Calculated properties

[HSE06 ΔSCF on r2SCAN+rVV10 geometries] OH-terminated bixbyite Y₂O₃(111) with a bridging OH density of 3.1 nm⁻², Ti atom (in C6H18N3Ti; bonded to 3 N, and to O of the surface) of the adsorbed product of the step O-H* + Ti(NMe2)4 → O-Ti(NMe2)3* + HNMe2, 0.52 nm⁻² coverage (remark: not checked against measurements; the product may have lower forms; less sure, as electrons probably drifted into a level that the hole pulls down; less sure for a transition metal in a compound): core-level Ti 2p3/2 binding-energy shift (relative to Ti bonded to 4 N in gaseous Ti(NMe2)4) = -0.31 eV
[PBEsol ΔSCF on r2SCAN+rVV10 geometries] bare, unpassivated (100) TiN, surface Ti atom (bonded to 5 N and H, and to C of the adsorbate; 0.1 Å below the adsorbate-free surface's top heavy atom) beside the adsorbed product of the step AlMe2* → AlMe* + Me* (earlier: AlMe3 monomer dissociates at its bond to Me), 0.86 nm⁻² coverage (remark: its lab check passed, but had no case like this; the program warned about the relaxation's electronic state; the product may have lower forms): ΔBE(Ti 2p3/2) vs. the substrate peak = 0.16 eV
[r2SCAN ΔSCF on r2SCAN+rVV10 geometries] bare C54-TiSi2(001), surface Ti atom (bonded to 8 Si, and to F of the adsorbate; 0.1 Å above the adsorbate-free surface's top heavy atom) beside reacted CF2 (split into CF (on Si and Ti) and F (on Ti)), coverage 0.64 per nm² (remark: its lab check passed, but had no case like this; the thin slab distorts; the surface is metastable, as it has a lower form; other products may be lower): ΔBE(Ti 2p3/2) vs. the substrate peak = 1.22 eV, initial-state term of ΔEB(Ti 2p3/2) relative to the substrate line = 1.45 eV, Ti 2p3/2 core-level shift from the substrate line (final-state part only) = -0.23 eV
[PBEsol ΔSCF on r2SCAN+rVV10 geometries] (101̄0) surface of AlN with one NH₂ group bound to each outermost aluminum atom and one hydrogen atom to each outermost nitrogen atom, Ti atom (in Cl3Ti; bonded to 3 Cl, and to 2 N of the surface) of the adsorbed product of the step N-H* + TiCl4 → N-TiCl3* + HCl, 1.08 nm⁻² coverage (remark: not checked against measurements; the product may have lower forms; less sure for a transition metal in a compound): titanium 2p3/2 core-electron binding energy shift (ΔCEBE) from Ti bonded to 4 Cl in gaseous TiCl₄ = -5.08 eV
[PBEsol ΔSCF on r2SCAN+rVV10 geometries] Si(100)-(2×1), with one Cl on each dimer atom, Ti atom (in C4H12O4Ti; bonded to 4 O, and to Cl of the surface) of reacted Ti(OMe)4 (turned into C4H12ClO4Ti (with Cl from the slab, on Si)), coverage 0.85 per nm² (remark: not checked against measurements; other products may be lower; less sure, as electrons probably drifted into a level that the hole pulls down; less sure for a transition metal in a compound): core-level Ti 2p3/2 binding-energy shift (relative to Ti bonded to 4 O in gaseous Ti(OMe)4) = 0.01 eV
[r2SCAN ΔSCF on r2SCAN+rVV10 geometries] bare anatase TiO2(101), surface Ti atom (bonded to 5 O, and to N of the adsorbate; 0.4 Å below the adsorbate-free surface's top heavy atom) beside the adsorbed product of the step SiH3* → SiH2* + H* (earlier: SiH3(NiPr2) dissociates at its bond to NiPr2), coverage 0.86 per nm² (remark: its lab check passed, but had no case like this; the product may have lower forms; less sure for a transition metal in a compound): ΔBE(Ti 2p3/2) vs. the substrate peak = -0.67 eV, initial-state term of ΔEB(Ti 2p3/2) relative to the substrate line = -0.57 eV, Ti 2p3/2 core-level shift from the substrate line (final-state part only) = -0.10 eV